First-principles data

compound & space group & method & result \\
\hline
AgCuS & Cmcm & DFT-r2SCAN & rms displacement along one axis at 298 K (Ag) 0.195 Å; rms displacement along one axis at 298 K (Cu) 0.145 Å; rms displacement along one axis at 298 K (S) 0.129 Å \\
monoclinic Li$_{2}$CrVO$_{4}$ & C2/m, No. 12 & r2SCAN+U & rms displacement along one axis at 298 K (Li) 0.117 Å; rms displacement along one axis at 298 K (Cr) 0.057 Å; rms displacement along one axis at 298 K (V) 0.059 Å; rms displacement along one axis at 298 K (O) 0.069 Å \\